First-principles data

Formula; Functional; Remark; Result
SnO2(100) covered by AlF3(01-12); r2SCAN+rVV10 with HSE06 band edges; -; "barrier height for holes going from AlF3 to SnO2 -2.33 eV; barrier height for electrons going from SnO2 to AlF3 5.57 eV"
In2Ge2O7(110)/Te(10-10) interface; r2SCAN+rVV10; -; "interfacial work of separation 0.34 J/m^2; minimum distance across the interface d_min 2.60 Å; interface dipole 0.64 eV"
Ir4Si5(001)/BaS3(100) interface; r2SCAN+rVV10; this method failed a lab check: work of separation; interfacial work of separation 1.53 J/m^2
Fm-3m Pd(100) on P4/nmm WO3(001); r2SCAN+rVV10; this method failed a lab check: work of separation; interfacial work of separation 0.83 J/m^2